Simulation summary

crystal; symmetry; functional; result; measured
triclinic KNa₇Be₄I₁₆; P-1; r2SCAN+rVV10; "density 3.78 g/cm³; energy above competing phases 22 meV/atom; cohesive energy 2.82 eV/atom"; -
hexagonal KNaTe₂; P6₃/mmc; r2SCAN+rVV10; "density 3.56 g/cm³; energy above competing phases 58 meV/atom; cohesive energy 2.66 eV/atom"; -
tetragonal BaAg₂Bi₂; P4/nmm; r2SCAN+rVV10; "density 8.86 g/cm³; energy above competing phases 20 meV/atom; cohesive energy 3.19 eV/atom; states at Fermi level 0.295 per eV per atom"; -
ThGeO4; I41/amd; r²SCAN; "density 7.09 g/cm³; energy above competing phases -9 meV/atom; cohesive energy 6.55 eV/atom"; density 7.08 g/cm³ (zircon (β), directly measured density)
orthorhombic BaCaZnP₂; Cmc2₁; r²SCAN; "density 4.07 g/cm³; energy above competing phases -30 meV/atom; cohesive energy 3.63 eV/atom"; -
monoclinic Si(OH)₂F₂; P2₁/c; r2SCAN+rVV10; "density 3.13 g/cm³; cohesive energy 4.77 eV/atom"; -
Ta2Nb3S2; I4/mmm; r²SCAN; "density 9.60 g/cm³; energy above competing phases 7 meV/atom; cohesive energy 6.54 eV/atom; states at Fermi level 0.48 per eV per atom"; -
rhombohedral Li₃GeSb₃Te₇; R3; r2SCAN+rVV10; "density 5.69 g/cm³; energy above competing phases 18 meV/atom; cohesive energy 2.93 eV/atom"; -
CsP2; P21/m; r²SCAN; "density 2.87 g/cm³; energy above competing phases 71 meV/atom; cohesive energy 2.99 eV/atom; states at Fermi level 0.20 per eV per atom"; -
monoclinic TiS₃; P2₁/m; r²SCAN; "density 3.10 g/cm³; energy above competing phases -8 meV/atom; cohesive energy 4.52 eV/atom"; density 3.25 g/cm³ (x-ray)
Mg2InGa; Pmmm; r²SCAN; "density 4.69 g/cm³; energy above competing phases 22 meV/atom; cohesive energy 2.30 eV/atom; states at Fermi level 0.35 per eV per atom"; -
RhHgCd; P4/mmm; r²SCAN; "density 10.97 g/cm³; energy above competing phases -2 meV/atom; cohesive energy 2.46 eV/atom; states at Fermi level 0.31 per eV per atom"; -
Lu3Cu4Si4; Immm; r2SCAN+rVV10; "density 8.59 g/cm³; energy above competing phases -28 meV/atom; cohesive energy 5.18 eV/atom; states at Fermi level 0.19 per eV per atom"; -
rhombohedral PbBi₂Po₄; R-3m; r2SCAN+rVV10; "density 9.31 g/cm³; cohesive energy 2.77 eV/atom"; -
cubic BaPd₄Ge₁₂; Im-3; r²SCAN; "density 7.18 g/cm³; energy above competing phases 99 meV/atom; cohesive energy 4.04 eV/atom; states at Fermi level 0.48 per eV per atom"; -
orthorhombic SrBi₂; Cmcm; r²SCAN; "density 8.20 g/cm³; energy above competing phases 8 meV/atom; cohesive energy 2.82 eV/atom; states at Fermi level 0.29 per eV per atom"; -